First-principles data

formula, symmetry, system, functional, remark, result
monoclinic MgGeN₂, No. 8, "aluminum substituting for germanium, site 2a at 0.75 0 0.27, in equilibrium with the phases into which the crystal would decompose", r2SCAN with HSE06 band edges, further charges may be stable, "formation energy (charge 0, Fermi level at VBM) 1.32 eV; formation energy (charge -1, Fermi level at VBM) 1.93 eV"
orthorhombic Zn₂TaN₃, No. 36, "zinc on the tantalum site, in equilibrium with the phases into which the crystal would decompose", r2SCAN with HSE06 band edges, -, "formation energy (charge +3, Fermi level at VBM) 1.01 eV; formation energy (charge +2, Fermi level at VBM) 1.63 eV; formation energy (charge 0, Fermi level at VBM) 4.69 eV; formation energy (charge -2, Fermi level at VBM) 7.38 eV; formation energy (charge -3, Fermi level at VBM) 9.71 eV"